First-principles data

formula, space group, method, cell volume per atom [Å^3/atom]
Sn5In3Pd6, #8, DFT-r2SCAN, 21.1
Na2Pb2S3, C2/m, PET-MAD-S 1.6 (machine-learned potential), 28.9